First-principles data

According to GGA-PBEsol, layered perovskite Sr2RuO4 in I4/mmm has a magnetic moment of 0.03 Bohr magnetons per atom. According to PBE+U, Mg3FeSi2O8 in Pmc21, orthorhombic has a magnetic moment of 0.29 Bohr magnetons per atom.